DFT results

When ordered PbHf0.8Zr0.2O3 in R3m, No. 160 is calculated with DD-RSH-CAM with spin-orbit coupling, the calculated band gap E_g is 4.46 eV.
We ran B3LYP on Sn11Ge12TeO48 in Cmmm, No. 65 and found that its calculated band gap E_g is 1.90 eV.
When IrF3 in Pm-3m, No. 221 is calculated with HSE06, the calculated band gap E_g is 1.57 eV.
We ran HSE06+D3 on KInS2 in C2/c, No. 15 and found that its calculated band gap E_g is 3.32 eV.
When Li2Ba2AgAsTe2 in P3m1, No. 156 is calculated with r2SCAN+rVV10, the calculated band gap E_g is 0.74 eV.
When Na2Sr2Th3N6 in R-3m is calculated with HSE06, the calculated band gap E_g is 2.20 eV.
When SrAgCuGeS4 in I-4, No. 82 is calculated with HSE06+D3, the calculated band gap E_g is 1.91 eV.
When HgO in P3_121, No. 152 is calculated with HSE06, the calculated band gap E_g is 3.03 eV. As measured, HgO (Pnma) has a band gap of 2.2 eV.
We ran r²SCAN on KPbBiTeO6 in P1, No. 1 and found that its calculated band gap E_g is 2.91 eV.
We ran HSE06 on HfTe4 in P2_1/m, No. 11 and found that its calculated band gap E_g is 0.61 eV.
We ran r2SCAN+rVV10 on GaGe3As4 in P4_332, No. 212 and found that its calculated band gap E_g is 0.95 eV.
We ran HSE06 on Ba2AlTaO6 in R-3m, No. 166 and found that its calculated band gap E_g is 5.09 eV.